Calculated properties

[PBE0-D3(BJ)] gaseous Ta(O)Me3: μ = 3.15 D, energy of the highest occupied molecular orbital = -8.15 eV, calculated H-L gap = 6.88 eV, E_ZPE = 278.9 kJ mol⁻¹, standard molar entropy S°_m(298 K) = 405 J/(mol K), harmonic wavenumber of the strongest infrared band = 1023 cm-1
[PBE0-D3(BJ)] gaseous BCl2Br: μ = 0.03 D, energy of the highest occupied molecular orbital = -8.65 eV, calculated H-L gap = 6.77 eV, E_ZPE = 18.8 kJ mol⁻¹, standard molar entropy S°_m(298 K) = 310 J/(mol K), harmonic wavenumber of the strongest infrared band = 893 cm-1
[ωB97X-D3(BJ)] gaseous Mo(SiH3)2(CO)5: μ = 1.60 D
[ωB97M-V without VV10//ωB97X-D3(BJ)] gaseous Rh(OH), name: hydroxorhodium: dipole moment μ = 3.53 D